Simulation summary

Within rev-vdW-DF2, the loss of one O atom from adsorbed CCHCHCHCO to the Pt(111) surface, leaving CCHCHCHC* and O* is found to have a C-O bond length in the transition state (breaking bond) of 1.90 Å, a rigid-slab imaginary frequency at the first-order saddle point, given as a positive number of 473 cm⁻¹, a net Bader charge on the adsorbate in the activated complex of -0.73 e and a zero-point energy correction to the forward activation energy of -0.06 eV.
Within rev-vdW-DF2, the loss of one O atom from adsorbed CCCHO to the Rh(100) surface, leaving CHCC* and O* is found to have a C-O bond length in the transition state (breaking bond) of 2.13 Å, a rigid-slab imaginary frequency at the first-order saddle point, given as a positive number of 341 cm⁻¹, a net Bader charge on the adsorbate in the activated complex of -1.08 e and a zero-point energy correction to the forward activation energy of -0.08 eV.